Calculated properties

* orthorhombic Ge2 Sc1 Y2 (space group Immm): DFT (r2SCAN) formation energy -0.88 eV/atom
* orthorhombic B2 Be1 H6 (space group Ibam): r²SCAN+rVV10 formation energy -0.10 eV/atom
* C6H6AgLiN4 (space group P21/c): r²SCAN+rVV10 formation energy -0.01 eV/atom
* LiAgPdCl6 (space group P42nm): DFT (r2SCAN) formation energy -0.90 eV/atom
* orthorhombic Sc13 Zr3 (space group Amm2): DFT (r2SCAN) formation energy 0.00 eV/atom
* monoclinic Co1 Pt1 Se4 (space group P2/m): r²SCAN+rVV10 formation energy -0.38 eV/atom
* tetragonal Cr1 Hf1 O6 Pt1 (space group P42nm): DFT (r2SCAN) formation energy -2.12 eV/atom
* KTlBeBr4 (space group P21/m): r²SCAN+rVV10 formation energy -1.37 eV/atom
* monoclinic C1 La6 Pd2 (space group P21/c): DFT (r2SCAN) formation energy -0.44 eV/atom
* trigonal Br6 Rb1 Sr1 Tm1 (space group P-31c): r²SCAN+rVV10 formation energy -2.19 eV/atom
* tetragonal La4 O1 Pt2 (space group I4/mmm): DFT (r2SCAN) formation energy -1.57 eV/atom
* tetragonal Ba2 F6 Mn1 (space group I4/mmm): r²SCAN+U formation energy -3.76 eV/atom
* orthorhombic Au6 K1 Rb5 (space group Immm): DFT (r2SCAN) formation energy -0.30 eV/atom
* In3GaSn4 (space group P4/mmm): DFT (r2SCAN) formation energy 0.14 eV/atom
* Ir4InB4 (space group P42/n): DFT (r2SCAN) formation energy -0.20 eV/atom
* tetragonal Cu5 P1 Sn1 (space group P4/mmm): DFT (r2SCAN) formation energy -0.01 eV/atom
* monoclinic Au1 Cu4 Ni1 (space group C2/m): DFT (r2SCAN) formation energy 0.01 eV/atom
* rhombohedral Ge1 Mn1 Te3 (space group R-3): r²SCAN+rVV10 formation energy -0.27 eV/atom
* orthorhombic Au2 Ca3 Ge1 (space group Cmmm): DFT (r2SCAN) formation energy -0.74 eV/atom
* rhombohedral Au1 Cl2 K1 (space group R-3m): r²SCAN+rVV10 formation energy -1.22 eV/atom
* tetragonal Ge4 Mg2 Pt4 Sr1 (space group I-42m): DFT (r2SCAN) formation energy -0.71 eV/atom
* CaRhGe (space group P4/nmm): DFT (r2SCAN) formation energy -0.82 eV/atom
* tetragonal F1 I1 Pu1 (space group P4/nmm): r²SCAN+rVV10 formation energy -2.54 eV/atom
* cubic Cu2 Mn1 Zn1 (space group Fm-3m): DFT (r2SCAN) formation energy -0.08 eV/atom